Calculated properties

| compound | symmetry | system | lab value | functional | remark | result |
|---|---|---|---|---|---|---|
| Fe$_{4}$Co$_{4}$Ni$_{5}$ | I4/m, No. 87 | (100) slab, 13.4-Å-thick slab | - | DFT-PBEsol | - | net spin moment 1.61 Bohr magnetons per atom |
| Ca$_{2}$RhF$_{8}$ | C2/m, No. 12 | (001) slab, 4.2-Å-thick slab | - | SevenNet-l3i5 (machine-learned potential) | - | surface energy σ 0.27 J/m² |
| PdCu$_{3}$ | P6$_{3}$/mmc, No. 194 | neutral H at an interstitial site (H$_{i}$), in the palladium-rich limit, using a cell of 24 atoms | - | DFT-PBEsol | - | formation energy E$_{f}$ 0.01 eV |
| LaMnTiGe2 | I-4m2 | - | - | MACE-MPA-0 (machine-learned potential) | - | lowest optical phonon frequency at Γ (imaginary shown as negative) 107.0 cm⁻¹ |
| Y$_{3}$Ag$_{3}$Ga$_{8}$ | C2/m, No. 12 | Zr dopant on an Y site (ZrY) (17-fold site), substitution level 1/6 | - | SevenNet-0 (machine-learned potential) | - | substitution energy E$_{sub}$ 0.78 eV |
| RuP$_{3}$ | P$\bar{1}$, No. 2 | (001) slab, 10.9-Å-thick slab | - | PBEsol+DMFT | - | largest local d moment surviving at long times in the paramagnet 0.077 μB; instantaneous d-shell moment (maximum over sites) 1.430 μB; mass enhancement factor 1.060 |
| Co$_{3}$Cu$_{2}$Al$_{2}$ | R3m, No. 160 | - | - | DFT-PBEsol | - | atomic volume 11.9 Å³ per atom |
| LaCuAlSi$_{2}$ | I$\bar{4}$m2, No. 119 | (100) slab, 8.1-Å-thick slab | - | PET-OMat-S (machine-learned potential) | - | surface energy σ 0.98 J/m² |
| TiAlN | I-4m2 | - | - | HISS | - | density of electronic states g(E) within roughly 0.4 eV on either side of the Fermi level 0.331 states/eV per atom |
| Zr$_{3}$VIn$_{2}$C$_{2}$ | P3m1, No. 156 | - | - | DFT-r2SCAN | doubtful: a missing or small moment may come from starting with too little spin, or none | density of electronic states g(E) within roughly 0.4 eV on either side of the Fermi level 0.419 states/eV per atom |
| ZnO | F-43m | Pb substituting for Zn, 1 in 16 | undoped ZnO (zinc blende, F-43m): band gap = 3.27 eV | DFT-PBEsol | - | theoretical largest gap near E$_{F}$ 1.270 eV; theoretical energy gap between occupied and unoccupied states 1.270 eV |
| Sc$_{3}$In$_{2}$AlN$_{6}$ | Pm, No. 6 | neutral N vacancy (VN) (site 2 of 6), 48-atom host supercell, chemical potentials taken from the elemental phases | - | WC | doubtful: it includes the strain energy of another functional's geometry | formation energy E$_{f}$ 3.42 eV |